DFT results

Compound; Space group; Functional; Volume [A^3/atom]
orthorhombic zirconium osmium phosphide ZrOsP; Pnma; DFT-r2SCAN; 15.4